{"compound": "interstitial O in amorphous InGaZnO4 of low density (4.75 g/cm³)", "system": "at a site where it rests at charge 0 as a peroxide ion, with O bonded to Ga at 1.91 Å, In at 2.21 Å, and O bonded to Zn at 2.06 Å, In at 2.22 Å, Fermi level at the conduction band minimum, against ½O2", "method": "HSE06 (relaxed in HSE06)", "remark": "a learned potential made the glass; not checked against measurements, and a related check on crystals missed; one site in one model; a lower form of another sort isn't counted", "E_f (q = -1) [eV]": -0.11}
{"compound": "the aqueous cleavage of the Si-Si bond of SiH(OSiH3)(SiH3)-SiH3 (a cluster model of silicon's native oxide) by water", "system": "3 further explicit waters, in pure water, associative path", "method": "ωB97M-V/SMD//B3LYP-D4", "remark": "this method missed its lab check", "Gibbs free energy barrier at 25 °C (largest rise from the reactants or any preceding minimum) [kJ/mol]": 106.2, "log10 of the pseudo-first-order Eyring rate constant per bond in s⁻¹ at 25 °C in pure water": -5.8}
{"compound": "gaseous GeCl3(NHMe)⁺", "system": "doublet, cation of: trichloro(methylamino)germane", "method": "ωB97X-D3(BJ)", "q_Hirshfeld(Ge) [e]": 0.52, "Hirshfeld charge per Cl atom [e]": -0.01, "Hirshfeld charge on the methylamido ligand [e]": 0.52, "Hirshfeld spin population on the Ge atom": 0.03, "per-atom Cl Hirshfeld spin population": 0.02, "Hirshfeld spin population on the methylamido ligand": 0.94}
{"compound": "baddeleyite-type HfO2", "system": "Al(Hf)-F(i) pair, charge -1, spin 1/2, about C1 symmetry, nucleus: Hf with 8 O at 2.04 to 2.33 Å, 2.22 Å from the atom with the most spin", "method": "PBEsol on HSE06 geometries", "remark": "this charge is never the stable one; the isotropic part lacks core polarization", "isotropic hyperfine coupling constant of ¹⁷⁷Hf [MHz]": -17.0, "dipolar ¹⁷⁷Hf hyperfine coupling constant T (A∥ = a_iso + 2T) [MHz]": -0.46}